First-principles data

an extra H atom in amorphous Ru70Ta30, mean over cells, without zero-point energy / DFT (r2SCAN) (remark: this method missed its lab check on diffusion barriers; a learned potential made the glass) / E_sol (most stable site, per atom, vs. H2 gas): -0.19 eV